DFT results

Within r2SCAN+rVV10, layered hexagonal (held flat) Al0.67Sc0.33N with Ca on 4.17% of the cation sites and Si on 4.17% of the cation sites (stress-free, one quasi-random Al28Sc16Si2Ca2N48 cell) (remark: not checked against measurements) is found to have a lattice constant a of 3.463 Å and a lattice constant c of 4.280 Å.